Compound; Case; Method; Remark; Result
amorphous Si3N4 with 4.3 NH2 and 4.3 NH per nm², carrying the product of N-H* + Ru(cymene)(chd) → N-Ru(cymene)(chd·H)*; H2 adsorbed, 1.16 nm² supercell; r2SCAN+rVV10; "one patch of a glass that a learned potential made; the reference surface relaxed to a lower form; the slab has a lower form"; "shortest H–N distance between the molecule and the surface (H in the molecule, N in the surface) 2.53 Å; net charge of the adsorbed molecule by Bader charge analysis -0.01 e"
amorphous Si2N2O slab bearing NH2 (1.7 nm⁻²), OH (3.4 nm⁻²) and NH (3.4 nm⁻²); "bis(ethylcyclopentadienyl)ruthenium adsorbed on a full inhibitor layer of (dimethylamino)trimethylsilane (bound by SiMe3(NMe2) + H* → SiC3H9* + C2H7N; 2.5 per nm²), 1.18 nm² supercell"; r2SCAN+rVV10; "one patch of a glass that a learned potential made; the slab has a lower form"; "shortest H–N distance between the molecule and the surface (H in the molecule, N in the surface) 2.57 Å; Δz of the precursor's Ru from the undisturbed layer's top heavy atom, positive above it 2.2 Å; net charge of the adsorbed molecule by Bader charge analysis 0.01 e"